Calculated properties

Task: estimate the r²SCAN result for O7Sn2Sr3 (I4/mmm, no. 139).
Answer: high-frequency dielectric constant ε∞ 3.72, ionic dielectric constant 21.6, index of refraction (n) 1.93, Δn 0.010, sub-bandgap reflectance 0.101 and electronic dipole polarizability 19.4 Å³ per formula unit

Q: What does r²SCAN + spin-orbit coupling give for p-type conduction in CuMgO4V (Cmcm, no. 63) (remark: The undoped crystal's own electrons and holes change the coefficient by 10 μV/K or more up to 10¹⁸ per cm³ at 900 K, and the second set's often at heavier doping and lower temperature too. Those values hang on the gap, and on giving electrons and holes the same relaxation time. r2SCAN usually makes a gap too narrow. HSE06 gives these bands a gap of 2.62 eV)?
A: The peak τ-scaled power factor σS²/τ at room temperature is 31 ×10¹⁰ W/(m K² s), the peak τ-scaled power factor σS²/τ at 600 K is 42 ×10¹⁰ W/(m K² s) and the peak τ-scaled power factor σS²/τ at 900 K is 43 ×10¹⁰ W/(m K² s).

Task: estimate the r²SCAN+rVV10 result for Ba2CuAsO (P21/m).
Answer: rms atomic displacement of barium per Cartesian direction at 298 K 0.098 angstrom, rms atomic displacement of copper per Cartesian direction at 298 K 0.101 angstrom, rms atomic displacement of arsenic per Cartesian direction at 298 K 0.095 angstrom and rms atomic displacement of oxygen per Cartesian direction at 298 K 0.113 angstrom

Q: What does r²SCAN give for Er3LaS6 (P21/m, no. 11) (at 300 kelvin)?
A: The median mean free path Λ of thermal energy carriers is 41 nm, the median phonon group velocity (heat-carrying modes) is 2.2 km/s and the median phonon lifetime (heat-carrying modes) is 19 ps.